crystal, case, theory, remark, result
"H-covered Si(110) surface, apart from the reacting sites", "reaction AsH3(g) → AsH2* + H* (dissociative adsorption) at two bonded surface atoms (bare Ge and bare Ge), periodic surface cell, 1.25 nm²", r2SCAN+rVV10, this method missed its lab check on barriers, Ea from the adsorbed state 0.61 eV; ΔETS with reactants at infinite separation as reference -0.07 eV; reverse activation energy 1.85 eV
hydroxylated (101) face of α-cristobalite (SiO2) bearing 4.9 Q³ silanols per nm², "etch step (*O)2SnF2 + HF(g) → (*O)SnF3···*OH (HF adding across the Sn-O back bond; once the site has reacted with 1 HF; Sn in place of the reacting Si atom; the site also has a dative bond to *OH), supercell cross-section 1.63 nm²", r2SCAN+rVV10, this method missed its lab check on barriers, Ea (from the adsorbed state) 0.22 eV; saddle-point energy relative to the separated-reactant asymptote -0.44 eV; reverse activation energy 0.37 eV
otherwise clean Si(001)-2×1 with rebonded SB steps, "reaction Cl* + H* → HCl(g) (recombinative desorption) at the two atoms of the upper terrace's last dimer (Si-Cl and Si-H), 4.73 nm² cell", RPBE//r2SCAN+rVV10, "r2SCAN+rVV10 missed its lab check on barriers; a lower path may exist; no saddle was found; other bonds change too; the steps were kept buckled, though a level form with spins is lower in some methods", forward activation energy 2.28 eV; overall kinetic barrier for reaction and desorption (largest cumulative climb between any state and a later one) 2.34 eV
hydroxylated monoclinic ZrO2(-111) facet bearing 4.5 bridging OH groups per square nanometer, "reaction O-H* + SiMe3(NMe2) → O-SiMe3* + HNMe2 (SiMe3(NMe2) = (dimethylamino)trimethylsilane), simulation cell cross-section 1.33 nm²", optB88-vdW//r2SCAN+rVV10, r2SCAN+rVV10 missed its lab check on barriers; includes a rearrangement of the surface, activation barrier relative to the adsorbed state 0.80 eV
amorphous Ta2O5 with 4.7 OH per nm², "reaction Hf(NMe2)4 → Hf(NMe2)3* + NMe2* (Hf(NMe2)4 = tetrakis(dimethylamido)hafnium), 1.27 nm² cell", HSE06-D3(BJ)//r2SCAN+rVV10, r2SCAN+rVV10 missed its lab check on barriers; crowded by its periodic images; one patch of a glass that a learned potential made; the slab has a lower form, activation barrier relative to the adsorbed state 0.15 eV; ΔE‡ relative to the separated reactants -2.02 eV
amorphous HfO2 with 6.7 OH per nm², "reaction HfCp2Cl2 → Hf(C5H5)2Cl* + Cl* (HfCp2Cl2 = dichlorobis(cyclopentadienyl)hafnium), 1.19 nm² cell", HSE06-D3(BJ)//r2SCAN+rVV10, r2SCAN+rVV10 missed its lab check on barriers; a lower path may exist; one patch of a glass that a learned potential made, activation barrier relative to the adsorbed state 0.71 eV; ΔE‡ relative to the separated reactants -0.99 eV
amorphous InGaZnO4 with 6.9 OH per nm², "reaction O-SiH3* + H2O → O-SiH2(OH)* + H2 (co-reactant's ligand exchange; following O-H* + SiH3(NiPr2) → O-SiH3* + HNiPr2; the grafted Si is bonded to one O of the surface), 1.16 nm² cell", RPBE//r2SCAN+rVV10, r2SCAN+rVV10 missed its lab check on barriers; a higher saddle may lie on the way; one patch of a glass that a learned potential made; the barrier may be largely the molecule's release from another site, "Ea from the adsorbed state 1.19 eV; ΔETS with reactants at infinite separation as reference 0.99 eV; energy barrier of the reverse surface reaction, from adsorbed products 1.20 eV"
hydrogen-covered silicon (001)-2×1 surface with a single subsurface carbon atom immediately under the reacting site, "reaction GeH4(g) + H* → GeH3* + H2(g) (exchange with a surface group; the molecule's Ge atom gives one of its own H atoms to the leaving group, and takes the surface's) at a surface Si atom, periodic surface cell, 2.36 nm²", rev-vdW-DF2//r2SCAN+rVV10, not checked against measurements, "Ea from the adsorbed state 1.95 eV; ΔETS with reactants at infinite separation as reference 1.74 eV; energy barrier of the reverse surface reaction, from adsorbed products 2.08 eV; overall kinetic barrier for reaction and desorption (largest cumulative climb between any state and a later one) 1.95 eV"
bare Ru(0001), "reaction NMe2* + H* → HNMe2 (ligand's removal by adsorbed hydrogen; following HNMe2 → NMe2* + H*), 1.01 nm² cell", RPBE//r2SCAN+rVV10, not checked against measurements, "forward activation energy 1.17 eV; energy barrier of the reverse surface reaction, from adsorbed products 1.22 eV; overall kinetic barrier for reaction and desorption (largest cumulative climb between any state and a later one) 1.17 eV"
(111) facet of CaF2, "ligand transfer F* + AlCl(CH3)2 → Cl* + AlF(CH3)2, which hands Cl to a top Ca atom (originally bonded to 7 F), 1.52 nm^2 surface supercell", RPBE//r2SCAN+rVV10, r2SCAN+rVV10 missed its lab check on barriers; a higher saddle may lie on the way; a lower path may exist, "Ea from the adsorbed state 0.80 eV; saddle-point energy relative to the separated reactants 0.20 eV; transition-state energy relative to the adsorbed products 1.21 eV; overall barrier height with desorption, max(Ej − Ei) for state j after state i 0.81 eV"
"native oxide of molybdenum, modeled as amorphous MoO3 with 4.1 OH per nm²", "reaction hexyne → C6H10* (in which its C bonds to the surface's O; hexyne = 3-hexyne), simulation cell cross-section 1.46 nm²", optB88-vdW//r2SCAN+rVV10, r2SCAN+rVV10 missed its lab check on barriers; one patch of a glass that a learned potential made; the path was followed in a higher electronic state, activation barrier relative to the adsorbed state 0.99 eV; ΔE‡ relative to the separated reactants 0.28 eV
clean TiN (100) facet, "reaction triazole → C2H2N3* + H* (by N-H scission, with the H going to the surface's N; triazole = 1,2,4-triazole), simulation cell cross-section 1.16 nm²", optB88-vdW//r2SCAN+rVV10, r2SCAN+rVV10 missed its lab check on barriers, activation barrier relative to the adsorbed state 0.32 eV; ΔE‡ relative to the separated reactants -0.79 eV